DFT results

monoclinic zirconium dioxide (space group P2$_{1}$/c), $\mathrm{Ge_{Zr}}$–$\mathrm{Ge_{Zr}}$ complex, charge -1, spin 1/2, about C1 symmetry, nucleus: Zr with 7 O at 2.05 to 2.27 Å, 3.64 Å from the atom with the most spin | DD-PBE0 on HSE06 geometries (remark: this charge is never the stable one; the isotropic part is numerically unsure by about 3 MHz; the isotropic part lacks core polarization) | ⁹¹Zr isotropic hyperfine coupling constant -5.98 MHz
ordered Hf$_{0.5}$Zr$_{0.5}$O$_{2}$ (space group Pc), $\mathrm{H_{i}}$–$\mathrm{Al_{Hf}}$ complex, polar orthorhombic phase, Hf and Zr in alternate (001) planes, charge +1, spin 1/2, about C1 symmetry, nucleus: Zr with 7 O at 2.04 to 2.29 Å, 2.28 Å from the atom with the most spin | r2SCAN on HSE06 geometries (remark: a lower, rearranged state exists; the isotropic part is numerically unsure by about 3 MHz; the isotropic part lacks core polarization; in a test radical the isotropic part was over 25% off the all-electron value) | ⁹¹Zr isotropic hyperfine coupling constant 8.07 MHz